Q: What does r2SCAN give for Zr₄Cu (C2/m)?
A: The ΔE_f is 0.0 eV atom⁻¹.

Task: estimate the r2SCAN result for WCo₂Ni (I4̄m2).
Answer: ΔE_f 0.1 eV atom⁻¹